{"compound": "HfTi2ZrO8 (hafnium titanium zirconium oxide)", "space_group": "I-4", "method": "PBEsol+U", "average volume per atom [Å3/atom]": 10.6}
{"compound": "TaAu", "system": "(101) film, about 12 Å thick ({111} on the underlying cubic axes), with Zr for the outermost Ta", "method": "PBEsol", "D(E) averaged from about 0.2 eV below to about 0.2 eV above EF [states/eV per atom]": 0.769}